DFT results

compound  case  method  remark  passivation reaction energy (negative if exothermic) exchanging atoms with orthorhombic S8 (Fermi level at mid-gap of In0.5Ga0.5As) [eV]  passivation reaction energy (negative if exothermic) from H2S, releasing H2 (Fermi level at mid-gap of In0.5Ga0.5As) [eV]
As dangling bond backed by one each of As, Ga and In, with an S atom added, near the interface of Al₂O₃ on As-terminated In₀.₅Ga₀.₅As(001)  in the In₀.₅Ga₀.₅As, 0.9 Å away from interface 1 with Al₂O₃, top (001) face, arsenic termination  r2SCAN meta-GGA  one site in one model; the site was built around H, so may be tight; a lower structure may be missing; the passivant also bonds to other atoms; not checked against measurements  -0.99  -0.71